| compound | system | theory | remark | quadrupole coupling C_Q of ¹⁷O [MHz] |
|---|---|---|---|---|
| InGaZnO₄ in a low-density amorphous state at 5.53 g/cm³ | O atom (bonded to 4 In; 3.21 Å from the defect) at an O vacancy holding two H (charge 0; as two H on metals; the missing O was bonded to 2 In, 1 Ga and 1 Zn; nearest metals Ga at 1.7 Å, Zn at 2.1 Å, In at 2.5 Å, In at 2.8 Å and Ga at 2.9 Å) | LAK on r2SCAN geometries | such values missed their lab check; a learned potential made the glass | 2.61 |